Simulation summary

Calculations on gaseous HfCl3(NMe2) with PBE0-D3(BJ) yield a shortest Hf-Cl distance (centre to ligand) of 2.323 Å, a longest Hf-Cl distance (centre to ligand) of 2.333 Å, a Hf-N distance (centre to ligand) of 1.970 Å, an intrinsic atomic orbital charge on the central Hf of 1.27 e and a Bader charge on the central Hf of 2.42 e.

With ωB97X-D3(BJ), we obtain for gaseous HfCl3(NEt2) (name: trichloro(diethylamido)hafnium) a shortest Hf-Cl distance (center to ligand) of 2.338 Å, a longest Hf-Cl distance (center to ligand) of 2.352 Å, a Hf-N distance of 1.971 Å, a smallest Cl-Hf-Cl angle of 111 degrees, a largest Cl-Hf-Cl angle of 112 degrees and a smallest Cl-Hf-N angle of 107 degrees.